Computed values

monoclinic Ag3Cu3Sn2 (Pm), ε_biax = +1% in the (100) plane by MACE-MPA-0 (machine-learned potential) -> strain energy 0.918 meV atom⁻¹, average in-plane stress (tensile positive) 0.862 GPa
Fe2Co6NiSi3 (I4/mmm), +2% uniaxial strain along [100], other dimensions held by MACE-MPA-0 (machine-learned potential) -> strain energy 5.003 meV atom⁻¹, uniaxial stress σ (positive in tension) 7.122 GPa
orthorhombic AsIS (Pnma), (001) plane strained biaxially by +2%, remaining dimensions unchanged by r2SCAN+D3(BJ) -> strain energy 3.540 meV atom⁻¹, average in-plane stress (tensile positive) 1.041 GPa
hexagonal MoSSe (P-6m2), ε_biax = -1% in the (0001) plane by GFN1-xTB (tight binding) (remark: doubtful: it relaxed to a cell whose proportions differ from the given one's by over 8%) -> strain energy 2.035 meV atom⁻¹, average in-plane stress (tensile positive) -1.744 GPa
orthorhombic BaO3Ti (C222_1), ε_biax = +2.4% in the (001) plane by DFT-PBEsol (remark: doubtful) -> strain energy 11.87 meV atom⁻¹
trigonal LaO3Y (P3m1), ε_biax = +1.5% in the (10-10) plane by DFT-r2SCAN -> strain energy 1.754 meV atom⁻¹, average in-plane stress (tensile positive) 1.377 GPa
WMoO6 (Pmm2), -3% biaxial strain in the (001) plane by DFT-PBEsol (remark: doubtful) -> strain energy 34.51 meV atom⁻¹
K2TaNbO6 (P4mm), -0.8% biaxial strain in the (001) plane by DFT-PBE -> strain energy 1.912 meV atom⁻¹, average in-plane stress (tensile positive) -2.755 GPa
cubic Hf3N4, ε_biax = +1% in the (111) plane by DFT-PBE (remark: doubtful) -> strain energy 2.490 meV atom⁻¹
rhombohedral ordered Cd0.4Zn0.6S (R3m), ε_biax = -1% in the (11-20) plane by PET-OMat-S+D3(BJ) (machine-learned potential) -> strain energy 1.547 meV atom⁻¹, average in-plane stress (tensile positive) -1.116 GPa
tetragonal Ge3Si2Sn (I-4m2), ε_biax = +0.75% in the (001) plane by DFT (LDA) -> strain energy 1.014 meV atom⁻¹, average in-plane stress (tensile positive) 0.949 GPa
monoclinic Al2As3Ga4P3 (Cm), under uniaxial strain of +2% in the [010] direction by PET-OMat-S (machine-learned potential) -> strain energy 2.934 meV atom⁻¹, uniaxial stress σ (positive in tension) 2.113 GPa
Cu2CdSnO4 (C2/m), -1.2% biaxial strain in the (100) plane by SevenNet-0+D3(BJ) (machine-learned potential) -> strain energy 1.949 meV atom⁻¹, average in-plane stress (tensile positive) -1.853 GPa
tetragonal BCr, under uniaxial strain of -1.5% in the [100] direction by CHGNet 0.3.0 (machine-learned potential) -> strain energy 0.814 meV atom⁻¹, uniaxial stress σ (positive in tension) -2.041 GPa
tetragonal Al2Ru (I4/mmm), (001) plane strained biaxially by +1%, remaining dimensions unchanged by MACE-MPA-0 (machine-learned potential) -> strain energy 3.295 meV atom⁻¹, average in-plane stress (tensile positive) 3.709 GPa
CsCl-type MgPd (Pm-3m), +3% uniaxial strain along [001] by PET-MAD-S 1.6 (machine-learned potential) -> strain energy 0.975 meV atom⁻¹, uniaxial stress σ (positive in tension) 0.690 GPa